With rev-vdW-DF2, we obtain for SiH3SiHSiH3(ads) on Si-terminated t-MoSi2(112) (Br precoverage = 6.5 nm⁻²) (periodic surface cell of 1.24 square nanometres) (remark: the surface itself rearranges; the layer rearranges into a higher form than its reference, and a lower one may exist; the layer has a lower arrangement that the search missed) a shortest bond from adsorbate Si to surface Si of 2.37 Å, a longest Si-H bond length within the adsorbate of 1.51 Å and a Si-Si bond length within the adsorbate of 2.35 Å. Calculations on SiICH3 adsorbed on the silicon-terminated (021) face of the C49 polymorph of TiSi2 (a axis shortest, b axis longest) with rev-vdW-DF2 (remark: some starts fell apart, so it may be short-lived) yield a shortest bond from adsorbate Si to surface Si of 2.40 Å, a C-H bond length within the adsorbate of 1.10 Å, a C-Si bond length within the adsorbate of 1.89 Å and a Si-I bond length within the adsorbate of 2.55 Å. Calculations on SiH3SiHSiH3 adsorbed on Si-terminated PtSi(011) (axes b < a < c) precovered with 3.8 CH3 per nm² (periodic surface cell of 1.58 square nanometres) with rev-vdW-DF2 yield a shortest bond from adsorbate Si to surface Si of 2.36 Å, a longest Si-H bond length within the adsorbate of 1.50 Å and a longest Si-Si bond length within the adsorbate of 2.36 Å. With rev-vdW-DF2, we obtain for SiH2CH3 adsorbed on Si-terminated TaSi2(10-12) precovered with 11.8 Si per nm² (1.53 nm² cell) a shortest bond from adsorbate Si to surface Si of 2.35 Å, a C-H bond length within the adsorbate of 1.10 Å, a C-Si bond length within the adsorbate of 1.88 Å and a Si-H bond length within the adsorbate of 1.50 Å. With rev-vdW-DF2, we obtain for adsorbed SiH2F on the silicon-terminated (210) surface of HfSi (indexed with b < c < a) a shortest bond from adsorbate Si to surface Si of 2.34 Å, a shortest bond from adsorbate Si to surface Hf of 2.70 Å, a shortest bond from adsorbate H to surface Hf of 2.07 Å, a F-Si bond length within the adsorbate of 1.61 Å and a longest Si-H bond length within the adsorbate of 1.59 Å. Calculations on SiH3SiHSiH3 adsorbed on Ni/Si-terminated NiSi(111) precovered with 1.7 CH2CHCH2 per nm² (1.16 nm² cell) with rev-vdW-DF2 yield a shortest bond from adsorbate Si to surface Si of 2.37 Å, a longest Si-H bond length within the adsorbate of 1.51 Å and a longest Si-Si bond length within the adsorbate of 2.36 Å.